* H interstitial near the amorphous Al<sub>2</sub>O<sub>3</sub>/amorphous Si<sub>3</sub>N<sub>4</sub> interface, host a-Si<sub>3</sub>N<sub>4</sub>, depth from interface 2: 3.8 Å, bonded neighbors: 1 N at q = +1, 1 Si at q = -1: TASK (remark: one site in one model; shallow levels aren't counted; its depth differs with its charge) stable charge state at the a-Si<sub>3</sub>N<sub>4</sub> VBM 1 e, stable charge state at the CBM of amorphous Si<sub>3</sub>N<sub>4</sub> -1 e
* rhombohedral indium gallium zinc oxide (space group R3m), titanium-on-zinc substitution (Ti<sub>Zn</sub>), modeled as ordered, q = +2 defects at 1E20/cm³, no phonon scattering by electrons or holes: PBEsol (partly with r2SCAN force constants) + T-matrix and Boltzmann transport (remark: the same calculation in r2SCAN missed its lab check on dopants that give free carriers; the defect's scattering is probably a little low; the real, disordered material conducts heat much less well) average phonon-defect scattering rate at 0.5 THz 0.013 ns⁻¹, average phonon-defect scattering rate at 1.5 THz 2.5 ns⁻¹
* the reaction Si3H8* → SiH3SiH2SiH2* + H* on Ni/Si-terminated NiSi(111) precovered with 8.6 CO per nm², 1.16 nm² cell: RPBE//rev-vdW-DF2 (remark: not checked against measurements; the surface itself rearranges; the layer rearranges into a higher form than its reference, and a lower one may exist) Δ<sub>r</sub>E for separately adsorbed species -0.42 eV
* cubic aluminum arsenide (space group F-43m), C_As substitutional defect at a 90° Shockley partial with As core, Burgers vector 1/6⟨112⟩, line along ⟨110⟩, glide plane (111), core structure: glide set, with the double-period reconstruction, one defect per 16.1 Å of line: r²SCAN nearest-neighbor distance of C in bulk, q = -1 2.02 Å, Löwdin partial charge of C in the bulk for the -1 charge state -1.05 e